DFT results

Task: estimate the DFT (PBE) result for Cs3MoF6 (P-31c).
Answer: ΔEf -2.61 eV atom⁻¹